compound; space group; system; functional; remark; result
(001)-oriented Ca₂LaIr surface; Pnma, no. 62; 9.8 Å film; GGA-PBEsol; -; density of states within about 0.2 eV of the Fermi level 0.763 states/eV per atom
Ta₂Mo₃; P4/mmm, no. 123; -; LDA; -; density of states within about 0.2 eV of the Fermi level 0.552 states/eV per atom
Zn2Cu2Sn3SiP8; C2; -; GGA-PBEsol; -; volume 20.6 Å³ per atom
Ta₂Rh₃; Fdd2, no. 43; neutral Rh vacancy (VRh) (site 1 of 2), 30-atom cell, Rh-rich; SOGGA; doubtful: it includes the strain energy of another functional's geometry; formation energy 2.69 eV